First-principles data

r2SCAN gives UWB4 (Cmmm) (under biaxial strain of +3% in the (001) plane, other dimensions fixed) (remark: doubtful) a largest local magnetic moment (spin contribution) of 1.949 μB, a total energy per atom referenced to zero strain of 32.04 meV per atom and a mean in-plane stress σ∥ (positive = tensile) of 15.37 GPa.
PBEsol gives BaRhSbO6 (P-31c) (on the lattice of BaRhBiO6) a largest local magnetic moment (spin contribution) of 1.013 μB.